First-principles data

At the r2SCAN ΔSCF on r2SCAN+rVV10 geometries level, a C atom (in a molecule with no bond to the surface; bonded to 3 H and O; one of 3 alike) of intact adsorbed Si(nPr)(OMe)3 on amorphous SiO₂ bearing 4.1 OH groups per square nanometer (coverage 0.69 per nm²) (remark: its lab check passed, but had no case like this; one small patch, and a learned potential made the glass; the surface is metastable, as it has a lower form) shows a BE(C 1s) relative to E_vac of the surface prior to adsorption (single-line experimental calibration) of 292.13 eV.